{"compound": "Li3MgO5P", "space_group": "#33", "method": "r²SCAN", "net magnetic moment [μB per atom]": 0.00}
{"compound": "ZnCs2Si2As4", "space_group": "#132", "method": "r²SCAN+rVV10", "net magnetic moment [μB per atom]": 0.00}
{"compound": "Co5(PO4)3", "space_group": "P1", "method": "r²SCAN", "net magnetic moment [μB per atom]": 0.00}
{"compound": "Ag2BaO2", "space_group": "#141", "method": "PBEsol", "net magnetic moment [μB per atom]": 0.00}
{"compound": "epsilon-iron monosilicide", "method": "r²SCAN+rVV10", "net magnetic moment [μB per atom]": 0.52, "measured": "FeSi (phase not stated): saturation moment per atom 0.1 μB (5 K, disordered alloy, per Fe atom, magnetisation measurements)"}
{"compound": "K3Ag2Te2Cl", "space_group": "R-3m", "method": "r²SCAN+rVV10", "net magnetic moment [μB per atom]": 0.00}
{"compound": "Ca11N8", "space_group": "#2", "method": "r²SCAN", "net magnetic moment [μB per atom]": 0.00}
{"compound": "Sr3Fe2O5Cl2", "space_group": "I4/mmm", "method": "r²SCAN+rVV10", "net magnetic moment [μB per atom]": 0.00}
{"compound": "Co4BaSe4", "space_group": "#87", "method": "r²SCAN", "net magnetic moment [μB per atom]": 0.00}
{"compound": "Sc2IrGe2", "space_group": "C2/m", "method": "r²SCAN", "net magnetic moment [μB per atom]": 0.00}
{"compound": "CdKP", "space_group": "#187", "method": "r²SCAN", "net magnetic moment [μB per atom]": 0.00}
{"compound": "Pb2TiGeO6", "space_group": "P4mm", "method": "r²SCANh", "net magnetic moment [μB per atom]": 0.00}